the intermediate in the aqueous cleavage of the Si-P bond of SiH2(OH)-PH2 (a cluster model of phosphorus-doped silicon) by water (3 further explicit waters, in pure water, associative path; at this point: adduct) was studied in ωB97M-V/SMD//B3LYP-D4, where its Si-P Wiberg bond order (bond to the leaving group) equals 0.87, its intrinsic atomic orbital charge on the central Si equals 1.08 e and its intrinsic atomic orbital charge on the leaving P equals -0.24 e.